vdW-DF3-opt2 predicts that the (110) surface of MgRhCoSi (F-43m) (4.1 Å film) has a WF of 4.3 eV.

vdW-DF-cx gives the (100) facet of PdAu2Sn6 intermetallic (C2/m, No. 12) (10.1 Å thick) a WF of 4.2 eV.

r²SCAN+D3(BJ) gives a two-dimensional (2D) nanosheet of Re1 S5 Se1 W2 (Cm, No. 8) (layer count 2) (remark: doubtful) a WF of 4.3 eV.

HSE06 predicts that the (11-20) facet of molybdenum manganese gallium carbide (Mo3MnGa2C2) (P3m1, No. 156) (4.5 Å thick) has a WF of 4.0 eV.

r²SCAN predicts that the (110) surface of FeCr2Se4 (C2/m) (6.8 Å film) has a WF of 4.9 eV.

r²SCAN predicts that the (11-20) facet of CoPdNi3 intermetallic (R3m, No. 160) (6.3 Å thick) has a WF of 4.5 eV.

BLYP gives the (110) facet of V2Pt3Zn intermetallic (P4/mmm, No. 123) (7.7 Å thick) a WF of 4.2 eV.

MS1 gives the (110) facet of MoCo2Al intermetallic (P4/mmm, No. 123) (5.7 Å thick) a WF of 4.6 eV.

HSE06 gives a (001)-cut slab of InSn2 intermetallic (~7 Å thick, outermost Sn replaced by Sb) a WF of 4.6 eV.

r²SCAN gives the (100) facet of C1 Hf2 N2 Nb2 (Imm2, No. 44) (6.6 Å thick) a WF of 3.0 eV.

r²SCAN gives the (100) facet of Ag3Cu intermetallic (P4/nmm, No. 129) (8.5 Å thick) a WF of 4.2 eV.

PBEsol predicts that the (100) surface of SrRhSn (P4/nmm) (9.0 Å film) has a WF of 3.2 eV.

r²SCAN+SOC gives the (100) surface of Ti3Se (I-4) (10.1 Å film) a WF of 3.3 eV.

PBEsol predicts that the (110) facet of SrCaAuAl intermetallic (Amm2, No. 38) (6.2 Å thick) has a WF of 3.1 eV.

PBEsol gives the (10-10) surface of Rh7Co2 (P-31m) (7.9 Å film) (remark: not the ground state) a WF of 4.6 eV.

PBEsol gives the (100) facet of As1 La1 Rh2 Sb1 (P4/nmm, No. 129) (8.8 Å thick) a WF of 4.0 eV.